* half-Heusler ErNiSb (F-43m), electrons as charge carriers: HSE06 thermopower at 300 K for a doping level of 1e+18 cm⁻³ -579 μV/K, thermopower at 300 K for a doping level of 1e+19 cm⁻³ -381 μV/K, thermopower at 300 K for a doping level of 1e+20 cm⁻³ -189 μV/K, thermopower at 300 K for a doping level of 1e+21 cm⁻³ -48 μV/K